Q: What does r2SCAN give for F6MgV2 (C2/m)?
A: The K0 is 62 GPa.

Task: estimate the r2SCAN result for barium selenite (BaSeO3) (Cc).
Answer: K0 35 GPa

Task: estimate the r²SCAN+rVV10 result for Cs3BaBi4O12 (Im-3m).
Answer: K0 116 GPa

Task: estimate the r2SCAN result for indium(I) chloride (InCl) (Cmcm).
Answer: K0 15 GPa